Within r2SCAN meta-GGA, the (H_i + Va_In) complex in c-In2O3 (q = -2, point group C1) is found to have a H–O bond length at the defect of 0.989 Å, a H···A distance (A = nearest acceptor faced by the defect H, here O) of 1.927 Å and a net μ_spin of 0 μB. B on Si's site next to interstitial H in HfSiO4 (I41/amd) (charge 0, C1 symmetry) was studied in HSE06 at r²SCAN's lattice, where its H–O bond length at the defect equals 0.966 Å, its H···A distance (A = nearest acceptor faced by the defect H, here O) equals 2.177 Å and its average distance between the defect B atom and 3 neighboring O atoms equals 1.394 Å.